## SnGe7 (I-42m, no. 121)
DFT (r2SCAN) results
DOS within ~0.4 eV of E_F: 0.410 states/eV per atom
maximum zone-centre vibrational frequency of the computational cell: 196.9 1/cm

## YSi (P21/m, no. 11)
DFT (LDA) results
DOS within ~0.4 eV of E_F: 0.542 states/eV per atom

## Nb4S3Se5 (P3m1), -2.4% uniaxial strain along [1-100]
rVV10 results
DOS within ~0.4 eV of E_F: 0.741 states/eV per atom
E(ε) − E(0): 4.821 meV/atom
axial stress under uniaxial loading (tensile positive): -2.989 GPa

## Ti3Mo3Ge2Si (P-62m, no. 189)
HISS results
DOS within ~0.4 eV of E_F: 0.461 states/eV per atom

## Ta4NiIr7 (C2/m, no. 12), biaxially strained by +2% in the (001) plane, cell otherwise fixed
r2SCAN+rVV10+SOC results
DOS within ~0.4 eV of E_F: 0.550 states/eV per atom
E(ε) − E(0): 26.01 meV/atom
average in-plane normal stress (+ tensile, − compressive): 13.35 GPa

## Ru2Pd4NiPtGe4 (I-42m, no. 121)
r2SCAN+rVV10 results
DOS within ~0.4 eV of E_F: 0.695 states/eV per atom

## V3Ta2MoC6 (P4mm)
r2SCAN+SOC results
DOS within ~0.4 eV of E_F: 0.470 states/eV per atom

## Ga4N3As (Cm)
DFT (PBEsol) results
DOS within ~0.4 eV of E_F: 0.070 states/eV per atom

## Ta2Nb7 (C2/m, no. 12)
r2SCAN+D3(BJ) results
DOS within ~0.4 eV of E_F: 1.325 states/eV per atom

## Ge13C (I-4m2, no. 119), under biaxial strain of +1% in the (001) plane
r2SCAN+SOC results
DOS within ~0.4 eV of E_F: 0.078 states/eV per atom

## Bi4Te3O4 (Amm2, no. 38), same cell size and shape as Bi4Se3O4
DFT (r2SCAN) results
DOS within ~0.4 eV of E_F: 0.071 states/eV per atom

## TiAl3 (I4/mmm), on the lattice of CrAl3
HISS results
DOS within ~0.4 eV of E_F: 0.430 states/eV per atom
maximum zone-centre vibrational frequency of the computational cell: 377.7 1/cm

## PdPt4Ag4 (I4/mmm, no. 139)
SG4 results
DOS within ~0.4 eV of E_F: 0.793 states/eV per atom
E_mix (ref. Pd5Ag4 and Pt5Ag4, both I4/mmm): 6.983 meV/atom

## SrCa3Ag6Ga2 (R3m, no. 160)
hybrid DFT (HSE06) results
DOS within ~0.4 eV of E_F: 0.414 states/eV per atom

## MnB2 (P63/mmc, no. 194), same cell size and shape as WB2
OFR2 results
DOS within ~0.4 eV of E_F: 0.509 states/eV per atom
spin polarisation near the Fermi level: 11.29 %
largest single-site spin moment (m_max): 2.710 μB
experiment: unstrained MnB2 (P6/mmm): ordered moment 2.6 μB (for Mn, 77 K)

## V3Cr2 (Fmmm, no. 69)
DFT (LDA) results
DOS within ~0.4 eV of E_F: 1.188 states/eV per atom